Calculated properties

SbSe2 [C2/m], C2 before optimization; PET-MAD-S 1.6 (machine-learned potential) (remark: doubtful: it includes the strain energy of another functional's geometry); ΔE relative to C2/m: 0.24 meV atom⁻¹